crystal	case	method	remark	result
gas-phase reaction InH2(NEt2) → InH3 + EtN=CHMe	-	ωB97M-V//PBE0-D3(BJ) in PySCF	not checked against measurements	ΔH(298 K) of reaction 86.7 kJ/mol
clean (100)-oriented tungsten surface	one impact of a neutral 15 eV He atom, incident along the normal, on a line that passes 1.36 Å from W at the top and 1.23 Å from W 1.5 Å below the top, slab at 0 K, at the moment of the greatest force on the projectile	r²SCAN molecular dynamics	one trajectory, not a mean	force acting on the projectile 34.1 eV/Å; projectile–nearest W distance 1.22 Å; signed depth of the projectile from the uppermost host atom (positive downward) 0.75 Å; projectile KE 3.45 eV
Ru (0001), bare	reaction C4H10N* + H2O → BuNH2 + OH* at a full inhibitor layer of butylamine (bound by BuNH2 → C4H10N* + ½ H2; 2.5 per nm²), simulation cell cross-section 1.57 nm²	r²SCAN+rVV10	this method missed its lab check on layers' densities and losses	ΔE, separated reactants → adsorbed products -0.99 eV; reaction energy between isolated reactants and isolated products 0.35 eV; product desorption energy 1.34 eV
InGaZnO4 (amorphous, low density, 5.24 g/cm³)	Zn atom (bonded to 3 O and 1 H; to 3 O without the defect; 1.75 Å from the defect) at interstitial H (charge -1; as H on metal; nearest metals Zn at 1.7 Å, Zn at 1.8 Å, Ga at 3.3 Å, In at 3.5 Å and In at 3.6 Å)	r²SCAN	such values missed their lab check; a learned potential made the glass; usually not the lowest form at this charge; includes a lasting rearrangement of the glass	electric quadrupole interaction constant C_Q(⁶⁷Zn) 17.1 MHz; ηQ 0.75
low quartz (SiO2)	arsenic in an interstitial position (As_i), Δμi = 0 for all elements, relative to the elemental phases	rev-vdW-DF2 with HSE06 band edges	a lower state may be missing; not checked against measurements	E_form (EF at midgap) 4.81 eV; energetically most favorable charge state, Fermi level halfway between VBM and CBM 0.00 e
a-SiOCN (11 at.% H, Si40O40N18C10H14 supercell)	reaction Si-C + H2 → Si-H + H-C of one molecule with one Si-C bond, attack at the Si of one SiO3C1 unit, 1.98 Å bond picked for low final-state energy, leaving C attached to 2 H and 2 Si at 101°, 102° and 140° to this bond	r²SCAN+rVV10	barely checked against measurements; the glass is a bond-switching model; other bonds change too; probably about 0.2 eV too low, to judge by coupled cluster on molecules	ΔE‡ (relative to the separated gas molecule and glass) 1.99 eV; activation energy Ea from the lowest-energy pre-reaction state at the bond 2.12 eV
CHC(ads) on Rh(111)	-	rev-vdW-DF2	this method missed its lab check	energy of formation from CH4(g) and H2(g) 2.44 eV
amorphous multicomponent oxide with In, Ga and Zn cations in a mole ratio of 3:1:2	hydroxyl's O at interstitial H (charge +1)	r²SCAN with half a core hole	such values missed their lab check; a learned potential made the glass; some sites include a lasting rearrangement of the glass	mean change in the oxygen K-edge X-ray absorption onset energy of the same atom on introducing the defect (16 sites) 2.10 eV; edge-onset shift ΔE in the O K-edge absorption spectrum versus the same atom in the defect-free host, lowest of 16 sites 1.00 eV; O K-edge XANES onset shift vs. the same atom without the defect (max of 16 sites) 2.52 eV; O K-edge onset shift std. dev. (1σ, 16 sites) 0.40 eV; O K-edge onset shift relative to the same atom without the defect, averaged over the 6 sites bonded to 2 In and 1 Zn 2.09 eV; shift of the onset of the O K-edge absorption (relative to the same atom without the defect, mean over the 3 sites where it's bonded to 3 In) 2.39 eV